Computed values

compound; symmetry; functional; cell volume per atom [Å3/atom]
FeCo3; P63/mmc; HISS; 12.5
Al2In8AsPSb8; C222; PBEsol; 31.9
Hf2Ag5; I4/mmm; MS-B86bl; 18.6
Cu5AgP; P4/mmm; vdW-DF3-opt2; 13.2